- ferroelectric LiNbO3 (space group R3c), Ga on Nb's site: HSE06 shortest Ga–O bond length, q = -2 1.93 Å, Ga displacement from the ideal lattice site, charge state -2 0.03 Å
- silicon, substitutional Ag impurity (Ag<sub>Si</sub>), charge +1: HSE06 (remark: rough, as its electronic state depends on the k-points; rough, as an atom is too loosely held to be harmonic; the force constants are rough) smallest eigenvalue of the on-site force-constant matrix of Ag 4.8 eV/Å², intermediate principal value of the onsite force-constant tensor Φ<sub>ii</sub> of the silver atom 5.4 eV/Å², on-site force constant of Ag along the stiffest direction 9.5 eV/Å²
- fluorinated m-ZrO<sub>2</sub>(-111), F areal density 18.0 × 10¹⁴ cm⁻², reaction Zr(OCH3)3* + F* → Zr vacancy + ZrF(OCH3)3(g) at a top Zr atom (originally bonded to already come out onto the surface, 6.4 Å from its site, and has 6 F), in a rebuilt form of the surface, 1.33 nm² cell: HSE06-D3(BJ)//r²SCAN+rVV10 (remark: not checked against measurements; includes a rearrangement of the surface; the surface has many rebuilt forms, and lower ones may exist; the surface is metastable, as it has a lower form) etch product desorption energy 3.23 eV
- amorphous InGaZnO<sub>4</sub> with 6.9 OH/nm², reaction O-Ta(NtBu)(NEt2)2* + H2O → O-Ta(NtBu)(NEt2)(OH)* + HNEt2 (co-reactant's ligand exchange; following O-H* + Ta(NtBu)(NEt2)3 → O-Ta(NtBu)(NEt2)2* + HNEt2; the grafted Ta is bonded to two O of the surface), 1.16 nm² cell: r²SCAN+rVV10 (remark: one patch of a glass that a learned potential made; the reference surface relaxed to a lower form) d_Ta-O (new bond, final state) 1.93 Å
- adsorbed O<sub>2</sub> on bare Ru(0001), coverage 0.99 per nm², reacted: split into 2 × O (on Ru), 1 O-O bond opened: r²SCAN+rVV10 (remark: this method missed its lab check; other products may be lower) energy change on reactive adsorption of the gas-phase molecule (negative if exothermic) -6.03 eV
- clean copper (111) surface, bis(ethylcyclopentadienyl)ruthenium adsorbed on a full inhibitor layer of pyrrole (bound by pyrrole → C4H4N* + ½ H2; 4.0 per nm²), less one molecule per cell,, 1.48 nm² cell: optB88-vdW//r²SCAN+rVV10 (remark: not checked against measurements) adsorption energy for molecular (undissociated) adsorption, negative if favorable -1.25 eV
- β-Si3N4(0001) with 6.0 NH2 and 6.0 NH per nm², reaction N-GaEt2* + NH3 → N-GaEt(NH2)* + C2H6 (co-reactant's ligand exchange; following N-H* + GaEt3 → N-GaEt2* + C2H6; the grafted Ga is bonded to one N and one NH2 of the surface), 1.50 nm² cell: transition-state theory on r²SCAN+rVV10 (remark: this method missed its lab check on barriers) log10 of the rate coefficient in s⁻¹ for crossing the barrier out of the adsorbed state at 300 °C 0.7, log10 of the rate coefficient in s⁻¹ for crossing the barrier out of the adsorbed state at 400 °C 2.6
- the gas-phase dissociative electron attachment e⁻ + Mo(CO)3 → Mo(CO)2⁻ + CO: B2GP-PLYP-D3(BJ)//ωB97X-D3(BJ) (remark: not checked against measurements) minimum energy thermochemically required for the reaction at 0 K 1.42 eV
- clean cobalt (0001) surface, reaction HfCl4 → HfCl3* + Cl* at a full inhibitor layer of 3-hexyne (bound by hexyne → C6H9* + ½ H2; 3.4 per nm²), less one molecule per cell,, 1.47 nm² cell: rev-vdW-DF2//r²SCAN+rVV10 (remark: not checked against measurements) ΔE, separated reactants → adsorbed products -0.61 eV
- gaseous TiBr2, name: titanium dibromide: ωB97X-D3(BJ) charge on the Ti atom from Hirshfeld population analysis (HPA) 0.46 e, per-atom Br Hirshfeld charge -0.23 e, Hirshfeld spin density on Ti 1.97, Hirshfeld spin population on each Br atom 0.02
- an adatom of Se on the S face on free-standing monolayer WSSe (Janus 2H): r²SCAN+rVV10 lowest-energy charge state for a mid-gap Fermi level 0.00 e
- antipolar o-HfO<sub>2</sub> (210) film (Pbca, freestanding, 8 cation layers thick), indexed on a 10.0 × 5.2 × 5.0 Å cell, bare: r²SCAN+rVV10 (remark: not checked against measurements; the k-mesh can miss a band edge) ionisation potential averaged over the two faces 5.91 eV, E<sub>vac</sub> − E<sub>CBM</sub> averaged over both faces 1.64 eV, computed band gap (counting any surface states) 4.27 eV
- amorphous In-Ga oxide (In:Ga = 1:5), Ga atom (bonded to 5 O; 3.97 Å from the defect) at an O vacancy holding one H (charge -1; as H on metal; the missing O was bonded to 3 Ga; nearest metals Ga at 1.6 Å, In at 1.8 Å, Ga at 2.1 Å, Ga at 3.1 Å and Ga at 3.4 Å): r²SCAN (remark: such values missed their lab check; a learned potential made the glass; metals trap two of the electrons, and in HSE06 such forms are almost never as stable as charge +1) C_Q(⁷¹Ga) 18.2 MHz, η<sub>Q</sub> 0.40
- rocksalt AlN with O on 6.25% of the anion sites and compensating vacancies on 2.08% of the cation sites, stress-free, Al47N45O3 cell: r²SCAN (remark: the same calculation in r2SCAN+rVV10 missed its lab check) energy relative to the wurtzite phase 330.5 meV per formula unit
- otherwise bare Si<sub>0.75</sub>Ge<sub>0.25</sub>(001)-2×1 surface, biaxially strained by −1.0% to match the in-plane lattice of Si, reaction H* + H* → H2(g) (recombinative desorption) at the two atoms of one dimer (Ge-H and Ge-H), 2.36 nm² cell: RPBE//r²SCAN+rVV10 (remark: r2SCAN+rVV10 missed its lab check on barriers; a higher saddle may lie on the way; one random arrangement of the alloy; other bonds change too; the surface rearranged as it relaxed) reaction barrier 1.78 eV, backward barrier from the adsorbed products 1.01 eV
- polar o-HfO<sub>2</sub> co-doped on the cation sublattice with Gd (12.5%) and Nb (12.5%), stress-free, one quasi-random Hf24Gd4Nb4O64 cell: LDA (remark: not checked against measurements) isotropic aggregate bulk modulus, (K<sub>V</sub> + K<sub>R</sub>)/2 217 GPa, shear modulus G (VRH) 108 GPa
- the gas-phase dissociative ionization e⁻ + GeHF3 → GeHF2⁺ + F + 2 e⁻: ωB97M-V//ωB97X-D3(BJ) (remark: not checked against measurements) minimum energy thermochemically required for the reaction at 0 K 14.37 eV
- amorphous SiO<sub>2</sub> with 4.1 OH/nm², tetrakis(dimethylamido)zirconium adsorbed, 1.45 nm² cell: r²SCAN+rVV10 (remark: one patch of a glass that a learned potential made; the slab has a lower form) nearest-neighbor distance from the molecule's N to surface H 1.61 Å, largest Zr-N bond stretch on adsorption 3 %, net Bader charge of the adsorbed molecule 0.19 e
- gas-phase reaction InMe2(dmp) → InMe2 + dmp, dmp: 3-dimethylaminopropyl: PBE0-D3(BJ) In-C bond distance to the departing ligand in the reactant complex 2.196 Å, In-N bond distance to the departing ligand in the reactant complex 2.426 Å, total Mayer-Wiberg bond order to the leaving ligand 1.10, sum of Bader atomic charges over the leaving ligand in the reactant -0.36 e, electronic dissociation energy to frozen fragments 360 kJ mol⁻¹
- (111) γ-surface point halfway along 1/6[11-2] in a random fcc Au<sub>0.5</sub>Pd<sub>0.5</sub> alloy, without segregation: r²SCAN (remark: rough) normal displacement across the fault (positive for expansion) 0.08 Å
- conversion of the ring species cyclo[CH<sub>2</sub>CH<sub>2</sub>CH<sub>2</sub>CH<sub>2</sub>CH<sub>2</sub>CH<sub>2</sub>]* to cyclo[CH<sub>2</sub>CH<sub>2</sub>CH<sub>2</sub>CH<sub>2</sub>CH<sub>2</sub>CH]* with release of H* onto Ir(211): r²SCAN+rVV10//rev-vdW-DF2 (remark: not checked against measurements) ΔE<sub>rxn</sub> (species adsorbed separately) -0.81 eV
- H-covered Si(001)-2×1, with its top layer of Ge, reaction H* + H* → H2(g) (recombinative desorption) at the two atoms of one dimer (Ge-H and Ge-H), 2.36 nm² cell: ωB97M-V//r²SCAN+rVV10 (remark: not checked against measurements) ΔE<sub>rxn</sub> (separated products) 1.68 eV, reaction energy to the adsorbed products, before desorption 1.57 eV, energy required to desorb the gaseous product 0.11 eV
- vacancy-compensated In-doped Pca2₁ HfO<sub>2</sub>, In on 6.25% of cation sites and vacancies on 1.56% of O sites, (111) film at +2% biaxial strain, one quasi-random Hf30In2O63 cell: LDA (remark: not checked against measurements) direction-averaged clamped-strain static permittivity 23.1, low-frequency dielectric constant along the growth direction at constant strain 21.2, direction-averaged optical permittivity 5.11, ε<sub>aa</sub>(0) at fixed strain, a being the long axis 20.0, static dielectric constant along b at fixed strain 25.1, static dielectric tensor component ε<sub>33</sub> at fixed strain, with 3 along the polar axis c 24.1
- cubic elemental silver (space group Fm-3m), vacancy-mediated jump of one Zn solute atom into an adjacent vacant Ag site, 2.9 Å jump with fractional vector 0, 0.5, 0.5: RPBE + a wind-force scattering model (remark: the same calculation in r2SCAN missed its lab check) wind effective charge–resistivity product K for current along the hop direction (negative if the atom is pushed with the electrons) -195 μΩ·cm
- dielectric stack of HfO<sub>2</sub> on nitrided SiO<sub>2</sub> on the (001) surface of silicon, mean line of the regular Si atoms inside the amorphous SiO2 on the channel's upper face in a stack: PBEsol ΔSCF on HSE06 geometries (remark: one small model of the interface; includes this model's interface dipole) binding-energy separation between the Si 2p core level and the VBM of Si (calibrated with one measured line) 102.93 eV
- a-ZrSiO<sub>4</sub>, reaction Zr-O + H2O → Zr-OH + H-O of one molecule with one Zr-O bond, at one 2.12 Å bond picked as typical, with the attacked Zr bonded to 7 O, and the leaving O to 3 Zr at angles of 109° and 132° to the bond: r²SCAN+rVV10 (remark: barely checked against measurements; a learned potential made the glass; other bonds change too; probably about 0.2 eV too low, to judge by coupled cluster on molecules; the search is unsure in glasses with a metal; includes the molecule's move from another atom, where it may react more easily; the attacked bond doesn't fully break) activation energy relative to the molecule's lowest-energy state next to the bond 2.30 eV
- P-for-S substitution in suspended single-layer GeS with puckered (phosphorene-like) structure: r²SCAN+rVV10 lowest-energy charge state for a mid-gap Fermi level -1 e
- wurtzite GaN (space group P63mc), As on N's site next to interstitial Ga, charge +3, atom: As with 5 Ga at 2.29 to 2.46 Å, part of the defect: r²SCAN ground-state Bader charge of As -0.93 e
- HfNiAl (space group P-62m), r2SCAN structure: PBEsol + Boltzmann transport with a constant relaxation time (remark: the same calculation in r2SCAN missed its lab check on Hall coefficients for a constant mean free path; so anisotropic that a polycrystal's value can lie far from the mean) low-field ordinary Hall constant at 295 K for a field applied along the a direction (positive if hole-like) -0.314 ×10⁻¹⁰ m³/C, initial slope dρ_H/dB of the ordinary Hall resistivity at 295 K for B ∥ c (negative if electron-like) 57.3 ×10⁻¹⁰ m³/C, direction-averaged initial slope dρ_H/dB of the ordinary Hall resistivity at 295 K (negative if electron-like) 18.9 ×10⁻¹⁰ m³/C
- a regular O atom near the interface of amorphous HfO2 on amorphous InGa3Zn2O8, 3.4 Å into the amorphous HfO2 from interface 1, total charge +1, reaction: O-H → H on another O, sought towards the channel's middle: HISS + transition-state theory with a kT/h prefactor (remark: one path at one site in one model; an end point may not be fully relaxed; may include a change elsewhere in the stack; not checked against measurements) log10(k<sub>f</sub>/s⁻¹) with zero-point energy correction at 125 °C 5.4, log10(k<sub>f</sub>/s⁻¹) with zero-point energy correction at 400 °C 8.7
- Si<sub>2</sub>H<sub>6</sub> + Br → SiH<sub>3</sub>SiH<sub>2</sub> + HBr reaction with all species adsorbed on Mo(111): rev-vdW-DF2 (remark: not checked against measurements) ΔE<sub>rxn</sub> (species adsorbed separately) 0.92 eV
- surface-hydroxylated (0001) α-Al<sub>2</sub>O<sub>3</sub> (areal density of bridging OH = 15.3 nm⁻²), Zn atom (bonded to 2 C, and to O of the surface) of intact adsorbed ZnEt2, coverage 0.73 per nm²: HSE06 ΔSCF on r²SCAN+rVV10 geometries (remark: not checked against measurements) core-level Zn 2p3/2 binding-energy shift (relative to Zn bonded to 2 C in gaseous ZnEt2) -2.39 eV